DFT results

| formula | space group | method | remark | result |
|---|---|---|---|---|
| N2 Nb1 Ti1 | I41/amd, No. 141 | DFT (LDA) | - | energy of formation -1.77 eV/atom |
| Mg1 Mn1 S2 | Cm, No. 8 | DFT (PBE) | not the ground state | net moment 1.25 μB/atom |